[rSCAN] trigonal PbB2O3F2 in P31m, V_F^{×} center, 24-site supercell: total spin magnetic moment of the cell = 1 μ_B, highest spin magnetic moment among all atomic sites = 0.085 μ_B
[GGA-PBEsol] trigonal SrSbAsO6 in P312, As_i^{×} center, 27-site supercell: total spin magnetic moment of the cell = 1 μ_B, highest spin magnetic moment among all atomic sites = 0.134 μ_B